* Li4NCl (R-3m, no. 166), +3% biaxial strain parallel to (10-10): optB88-vdW calculated band gap Eg 1.8 eV